DFT results

We ran r²SCAN+D3(BJ) on hexagonal NbS₂ [P-6m2] (sheared by +4.5% between the [11-20] and [1-100] axes) and found that its mean nearest-neighbour distance is 2.455 angstrom, its distance from sulfur to the closest atom in its first coordination shell is 2.453 angstrom and its largest S–ligand distance in the first coordination shell is 2.489 angstrom.